crystal, space group, case, method, remark, highest-frequency Γ mode without LO–TO splitting [cm-1]
InAl₃P₄, Amm2, biaxially strained by +1% in the (100) plane, PBEsol, without LO-TO splitting, 420